{"formula": "aqueous [WO(C2H3O2)(OH)2(H2O)2]", "case": "distorted octahedral, doublet, ligand bound by 1 carboxyl O; ligand, in any protonation state: acetate", "xc": "ωB97M-V/SMD//B3LYP-D4 with no outer waters", "W spin population": 0.97}
{"formula": "[WO(C3H2O4)(OH)(H2O)2] dissolved in water", "case": "distorted octahedral, doublet, ligand bound by 2 carboxyl O; ligand, in any protonation state: malonate", "xc": "ωB97M-V/SMD//B3LYP-D4 with no outer waters", "W spin population": 0.97}